Simulation summary

w-Zn₀.₆₇Mg₀.₃₃O with 4.17% Se on the anion sublattice, 0 GPa, Zn₃₂Mg₁₆O₄₆Se₂ quasirandom supercell, single configuration; hybrid DFT (HSE06) (remark: not checked against measurements); static permittivity perpendicular to c (at fixed strain) 7.37; static permittivity along c (at fixed strain) 8.56